## gaseous HfBr(NMe2)3, name: bromotris(dimethylamido)hafnium
ωB97X-D3(BJ) results
Hirshfeld charge of the hafnium atom: 0.63 e
Hirshfeld charge of the bromine atom: -0.27 e
sum of Hirshfeld atomic charges within each NMe2 ligand: -0.12 e

## gaseous HfCl(NH3)⁻, triplet, anion of: amminechlorohafnium
ωB97X-D3(BJ) results
remark: a ground state's spin is unsure; more diffuse functions might bind the anion more
Hirshfeld charge of the hafnium atom: -0.24 e
Hirshfeld charge of the chlorine atom: -0.34 e
partial charge carried by the NH₃ ligand in the Hirshfeld scheme: -0.42 e
Hirshfeld N_α − N_β for the Hf atom: 1.24
Hirshfeld N_α − N_β for the Cl atom: 0.01
Hirshfeld spin population on the NH3 ligand: 0.75